We ran r²SCAN+rVV10 on SiS in Cmcm, no. 63 and found that its net moment is 0.00 μB/atom. We ran r2SCAN meta-GGA on BaTi3Ga5 in C2/m and found that its net moment is 0.00 μB/atom. We ran r2SCAN meta-GGA on La2MnIrN4 in P3121 and found that its net moment is 0.24 μB/atom. When IrZrYO6 in Pca2_1, no. 29 is calculated with HSE06 hybrid DFT, the net moment is 0.00 μB/atom. When Ga3YO6 in P2_1/c, no. 14 is calculated with r2SCAN meta-GGA, the net moment is 0.00 μB/atom. We ran r²SCAN+U on Sc2NiO5 in Pbcn, no. 60 and found that its net moment is 0.00 μB/atom. When In7Ge3 in P-3m1, no. 164 is calculated with r2SCAN meta-GGA, the net moment is 0.00 μB/atom. We ran r2SCAN meta-GGA on Mo3NbN4 in P6_3mc, no. 186 and found that its net moment is 0.00 μB/atom. When BiYPb3Se3 in Pm-3m, no. 221 is calculated with r²SCAN+rVV10, the net moment is 0.00 μB/atom. When YPO4 in I41/a is calculated with r2SCAN meta-GGA, the net moment is 0.00 μB/atom. When Al4CrMo in Pmmm, no. 47 is calculated with r2SCAN meta-GGA, the net moment is 0.00 μB/atom. We ran r2SCAN meta-GGA on V2Ni in P4/nmm and found that its net moment is 0.00 μB/atom. We ran r²SCAN+rVV10 on SrAs2O6 in P-31m, no. 162 and found that its net moment is 0.00 μB/atom. We ran r2SCAN meta-GGA on PbSi6 in P-3m1, no. 164 and found that its net moment is 0.00 μB/atom. We ran r²SCAN+rVV10 on NbZrAg3S5 in Cm, no. 8 and found that its net moment is 0.00 μB/atom. We ran r2SCAN meta-GGA on RhCoS3 in R-3, no. 148 and found that its net moment is 0.00 μB/atom. When AlInSe2S in P6_1, no. 169 is calculated with r²SCAN+rVV10, the net moment is 0.00 μB/atom. When Al4Fe3Si in C2/c, no. 15 is calculated with r2SCAN meta-GGA (remark: the magnetic order is undecided), the net moment is 0.62 μB/atom. We ran r²SCAN+U+rVV10 on FeSeF7 in P2_1/c, no. 14 and found that its net moment is 0.00 μB/atom. We ran r2SCAN meta-GGA on LaVAl2 in Cmcm and found that its net moment is 0.99 μB/atom. We ran SCAN on SbN in Pca2_1, no. 29 and found that its net moment is 0.00 μB/atom. When Fe3MoY2 in R-3m, no. 166 is calculated with r2SCAN meta-GGA, the net moment is 0.00 μB/atom. When WTi2O7 in P2/c, no. 13 is calculated with r²SCAN+rVV10, the net moment is 0.00 μB/atom. We ran r2SCAN meta-GGA on Ru3TiB2 in Pm, no. 6 (remark: the magnetic order is undecided) and found that its net moment is 0.06 μB/atom. When HfNiGa in P-62m is calculated with r2SCAN meta-GGA, the net moment is 0.00 μB/atom. We ran r2SCAN meta-GGA on SrSb2Te4 in Pnma, no. 62 and found that its net moment is 0.00 μB/atom. When GaSe in Iba2, no. 45 is calculated with r²SCAN+rVV10, the net moment is 0.00 μB/atom. We ran r2SCAN meta-GGA on GaCuSi2 in Imm2, no. 44 and found that its net moment is 0.00 μB/atom. We ran r2SCAN meta-GGA on TiZr3N4 in R-3m, no. 166 and found that its net moment is 0.00 μB/atom. We ran r2SCAN meta-GGA on CuGe2O5 in P2_1/m, no. 11 and found that its net moment is 0.00 μB/atom. When GeSi2N4 in P-3m1, no. 164 is calculated with r²SCAN+rVV10, the net moment is 0.00 μB/atom. When ZnMgS2 in Pna2_1, no. 33 is calculated with r²SCANh, the net moment is 0.00 μB/atom.